Q: What does DFT (r2SCAN) give for Y2Au4InAl3 (P-4m2)?
A: The permittivity at 633 nm (ε1) is -5.2 and the permittivity at 633 nm (ε2) is 10.

Task: estimate the r2SCAN+rVV10 result for AgSn2SeS3 (R-3m).
Answer: permittivity at 633 nm (ε1) 10 and permittivity at 633 nm (ε2) 3.8

Q: What does DFT (r2SCAN) give for LaRuIn4 (Pmma)?
A: The permittivity at 633 nm (ε1) is 0.83 and the permittivity at 633 nm (ε2) is 24.

Task: estimate the r2SCAN+rVV10 result for BaTeSe2 (C222).
Answer: permittivity at 633 nm (ε1) -0.25 and permittivity at 633 nm (ε2) 7.5